Computed values

Compound & Space group & Functional & Result \\
\hline
rhombohedral Al2CuYb & R-3m & DFT-r2SCAN & reflectance (450 nm) 54 %; reflectance (550 nm) 55 %; reflectance (633 nm) 64 %; reflectance (650 nm) 65 % \\
tetragonal Co4Ge4ScSn2 & I-42m & DFT-r2SCAN & nearest neighbours (Co–Ge) 2.27 Å; nearest neighbours (Co–Sn) 2.51 Å; nearest neighbours (Sc–Ge) 2.92 Å \\
cubic BiPd6Y12 & Im-3 & DFT-r2SCAN & electrons per atom (filled shells, Bi 6p) 3.9; band centre from the Fermi level (filled shells, Bi 6p) -3.10 eV \\
rhombohedral Cu2GaSc4Zn & R-3m & DFT-r2SCAN & mean Bader charge (Sc) 1.48 e; mean Bader charge (Cu) -1.39 e; mean Bader charge (Zn) -1.47 e; mean Bader charge (Ga) -1.68 e \\